{"formula": "rhombohedral NaTmS2", "sg": "R-3m", "case": "zirconium replacing thulium, 25% Zr substitution", "xc": "DFT (PBEsol)", "DOS within ~0.4 eV of E_F [states/eV per atom]": 1.113, "spin polarization near the Fermi level [%]": -99.10, "net spin magnetisation per cell [Bohr magnetons]": 5, "highest spin magnetic moment among all atomic sites [Bohr magnetons]": 1.569}
{"formula": "tetragonal CaRh2Si2", "sg": "I4/mmm", "xc": "optB88-vdW", "DOS within ~0.4 eV of E_F [states/eV per atom]": 0.350}